DFT results

DFT (LDA) gives CoPtRuMn (P4mm) (on the lattice of MnFePtCo) a net moment of 1.33 μB per atom.

DFT-r2SCAN predicts that strontium digallide (P6/mmm) has a volume of 25.6 Å³ per atom.

SevenNet-l3i5 (machine-learned potential) predicts that InScSi$_{2}$O$_{7}$ (C2) has a shear modulus (Hill average) of 63.90 GPa, a Young's modulus (Hill average) of 168.2 GPa, a Poisson's ratio (Hill average) of 0.316, a longitudinal speed of sound in a polycrystal of 7.638 km/s, a transverse speed of sound in a polycrystal of 3.958 km/s and an elastic Debye temperature of 574.0 K.

MACE-MPA-0 (machine-learned potential) gives Al$_{8}$Cu$_{2}$PtRu (C222) a shear modulus (Hill average) of 51.74 GPa and a Young's modulus (Hill average) of 138.1 GPa.